| Formula | Case | Method | Remark | F 1s core-level binding energy (CLBE, from the surface's pre-adsorption vacuum level, aligned to one measured peak) [eV] |
|---|---|---|---|---|
| amorphous HfO2 with a surface OH density of 6.7 nm⁻² | F atom (bonded to B; accepting an H bond from O; one of 2 alike) of intact adsorbed BF3, coverage 0.84 per nm² | r2SCAN ΔSCF on r2SCAN+rVV10 geometries | its lab check passed, but had no case like this; one small patch, and a learned potential made the glass; a bond of the surface opens | 690.85 |
| amorphous Al2O3 with 7.2 OH per nm² | F atom (bonded to Al of the surface) of reacted F2 (split into 2 × F (on Al)), coverage 0.90 per nm² | r2SCAN ΔSCF on r2SCAN+rVV10 geometries | its lab check passed, but had no case like this; one small patch, and a learned potential made the glass; the surface is metastable, as it has a lower form; other products may be lower | 690.39 |